DFT results

Compound & Case & Method & Remark & Desorption energy E_des of the volatile product [eV] \\
\hline
α-quartz SiO2(0001) with 9.7 geminal silanols per nm² & etch step (*O)SiF3 + MeOH(g) → *OH + SiF3(OCH3)(g) (MeOH breaking the last Si-O back bond; once the site has reacted with 1 HF), 1.44 nm² cell & HSE06-D3(BJ)//r2SCAN+rVV10 & not checked against measurements; a better way to the gas may need less & 0.32 \\